{"compound": "MoWSeTe₃", "space_group": "P3m1, No. 156", "system": "neutral vacant tellurium site (site 3 of 3), 24-atom cell", "method": "rev-vdW-DF2", "mean outward relaxation of the nearest neighbours around the defect [Å]": -0.196, "largest atomic shift in the host crystal [Å]": 0.250}
{"compound": "Si₂CGe", "space_group": "P3m1, No. 156", "system": "neutral vacant silicon site (site 3 of 6), 36-atom cell", "method": "PBEsol", "mean outward relaxation of the nearest neighbours around the defect [Å]": 0.071, "largest atomic shift in the host crystal [Å]": 1.912}
{"compound": "RhPt", "space_group": "R-3m", "system": "neutral Pt-on-Rh antisite, 32-atom cell", "method": "PBEsol", "mean outward relaxation of the nearest neighbours around the defect [Å]": 0.018, "largest atomic shift in the host crystal [Å]": 0.021}
{"compound": "Ti₄C₃N", "space_group": "R-3m, No. 166", "system": "neutral antisite nitrogen on the carbon sublattice (site 2 of 2), 32-atom cell", "method": "PBE", "mean outward relaxation of the nearest neighbours around the defect [Å]": 0.001, "largest atomic shift in the host crystal [Å]": 0.014}